{"formula": "alpha-dimagnesium tricarbide", "xc": "r2SCAN", "per-atom electron population of the occupied C(2p) states": 3.7, "centre of gravity of the occupied C 2p states with respect to the top of the valence band [eV]": -4.33}
{"formula": "Ca2HfPt4Ga3", "sg": "P-4m2", "xc": "r2SCAN", "per-atom electron population of the occupied Ga(4p) states": 2.5, "band center ε_4p − EF of occupied Ga states [eV]": -3.40}
{"formula": "Ca2Ni2Ge", "sg": "Fdd2", "xc": "r2SCAN", "per-atom electron population of the occupied Ni(3d) states": 9.1, "band center ε_3d − EF of occupied Ni states [eV]": -1.81, "per-atom electron population of the occupied Ge(4s) states": 1.6, "band center ε_4s − EF of occupied Ge states [eV]": -9.19, "per-atom electron population of the occupied Ge(4p) states": 3.7, "band center ε_4p − EF of occupied Ge states [eV]": -3.22}
{"formula": "Zr2Pd9Bi", "sg": "P4/mmm", "xc": "r2SCAN", "per-atom electron population of the occupied Bi(6p) states": 3.1, "band center ε_6p − EF of occupied Bi states [eV]": -4.36}
{"formula": "Zr2RhGa3", "sg": "Cm", "xc": "r2SCAN", "per-atom electron population of the occupied Ga(4p) states": 2.3, "band center ε_4p − EF of occupied Ga states [eV]": -3.22}
{"formula": "calcium indium sulfide", "sg": "Cccm", "xc": "r2SCAN", "per-atom electron population of the occupied In(5s) states": 0.9, "centre of gravity of the occupied In 5s states with respect to the top of the valence band [eV]": -5.73, "per-atom electron population of the occupied In(5p) states": 1.5, "per-atom electron population of the occupied S(3p) states": 4.8, "centre of gravity of the occupied S 3p states with respect to the top of the valence band [eV]": -1.81}
{"formula": "C14H18Cu2N2O14", "sg": "P-1", "xc": "r2SCAN+rVV10", "per-atom electron population of the occupied C(2p) states": 2.3, "centre of gravity of the occupied C 2p states with respect to the top of the valence band [eV]": -5.68, "per-atom electron population of the occupied O(2p) states": 4.9, "centre of gravity of the occupied O 2p states with respect to the top of the valence band [eV]": -4.25}
{"formula": "La2Pd3GaAs4", "sg": "P-4m2", "xc": "r2SCAN", "per-atom electron population of the occupied La(5d) states": 2.0, "band center ε_5d − EF of occupied La states [eV]": -3.10, "per-atom electron population of the occupied La(4f) states": 0.2, "band center ε_4f − EF of occupied La states [eV]": -1.80, "per-atom electron population of the occupied Pd(4d) states": 9.2, "band center ε_4d − EF of occupied Pd states [eV]": -3.74}
{"formula": "Sc2Ti4O9", "sg": "Cc", "xc": "r2SCAN+U", "per-atom electron population of the occupied Sc(3d) states": 1.2, "centre of gravity of the occupied Sc 3d states with respect to the top of the valence band [eV]": -5.37, "per-atom electron population of the occupied Ti(3d) states": 2.1, "centre of gravity of the occupied Ti 3d states with respect to the top of the valence band [eV]": -3.42, "per-atom electron population of the occupied O(2p) states": 5.0, "centre of gravity of the occupied O 2p states with respect to the top of the valence band [eV]": -4.95}
{"formula": "PtAlRhO6", "sg": "P-31c", "xc": "r2SCAN", "per-atom electron population of the occupied O(2p) states": 4.9, "band center ε_2p − EF of occupied O states [eV]": -4.14}
{"formula": "LaY2Pt2AgIn3", "sg": "Amm2", "xc": "r2SCAN", "per-atom electron population of the occupied La(5d) states": 2.2, "band center ε_5d − EF of occupied La states [eV]": -2.51, "per-atom electron population of the occupied La(4f) states": 0.2, "band center ε_4f − EF of occupied La states [eV]": -1.89, "per-atom electron population of the occupied Y(4d) states": 2.0, "band center ε_4d − EF of occupied Y states [eV]": -2.44}
{"formula": "C12H8Cl2N2Pb", "sg": "C2/c", "xc": "r2SCAN+rVV10", "per-atom electron population of the occupied Pb(6p) states": 1.1, "centre of gravity of the occupied Pb 6p states with respect to the top of the valence band [eV]": -2.26, "per-atom electron population of the occupied C(2p) states": 2.8, "centre of gravity of the occupied C 2p states with respect to the top of the valence band [eV]": -5.09, "per-atom electron population of the occupied Cl(3p) states": 5.6, "centre of gravity of the occupied Cl 3p states with respect to the top of the valence band [eV]": -1.36}
{"formula": "Hf2WGa2", "sg": "P4/mbm", "xc": "r2SCAN", "per-atom electron population of the occupied Hf(5d) states": 3.1, "band center ε_5d − EF of occupied Hf states [eV]": -1.92, "per-atom electron population of the occupied W(5d) states": 4.9, "band center ε_5d − EF of occupied W states [eV]": -1.40, "per-atom electron population of the occupied Ga(4s) states": 1.0, "band center ε_4s − EF of occupied Ga states [eV]": -6.96}
{"formula": "Er2Os3Ga10", "sg": "P4/mbm", "xc": "r2SCAN", "per-atom electron population of the occupied Ga(4p) states": 2.1, "band center ε_4p − EF of occupied Ga states [eV]": -3.90}
{"formula": "lead orthostannate", "sg": "P42/mbc", "xc": "r2SCAN", "per-atom electron population of the occupied Sn(5p) states": 0.9, "centre of gravity of the occupied Sn 5p states with respect to the top of the valence band [eV]": -3.97, "per-atom electron population of the occupied O(2p) states": 5.0, "centre of gravity of the occupied O 2p states with respect to the top of the valence band [eV]": -2.54}
{"formula": "Cs2LaYSe4", "sg": "P2/m", "xc": "r2SCAN+rVV10", "per-atom electron population of the occupied Cs(5p) states": 6.0, "centre of gravity of the occupied Cs 5p states with respect to the top of the valence band [eV]": -8.07, "per-atom electron population of the occupied La(5d) states": 1.7, "per-atom electron population of the occupied La(4f) states": 0.2, "centre of gravity of the occupied La 4f states with respect to the top of the valence band [eV]": -0.70, "per-atom electron population of the occupied Y(4d) states": 1.7}